Simulation summary

Within r2SCAN, orthorhombic Ag$_{2}$Ta (space group Cmcm, No. 63) is found to have a mean density of states in a window of roughly ±0.2 eV centred on E$_{F}$ of 0.556 states/eV per atom, a directionally averaged bare plasma frequency of 3.647 eV and a ρ$_{0λ}$ averaged over transport directions of 15.43 10⁻¹⁶ Ω m².

tetragonal MgNa$_{2}$SiSe$_{4}$ (space group I$\bar{4}$2m, No. 121) was studied in r²SCAN+D4, where its calculated band-gap energy equals 2.81 eV.

trigonal InCu$_{2}$PdCo (space group P3m1, No. 156) was studied in PET-OMat-S (machine-learned potential) (remark: not the ground state), where its minimum optical phonon frequency ω$_{min}$ at the Γ point (imaginary modes negative) equals 73.92 cm-1.

cubic InAuLaCa (space group F$\bar{4}$3m, No. 216) was studied in PBEsol, where its ρ(300 K) equals 51.6 μΩ-cm.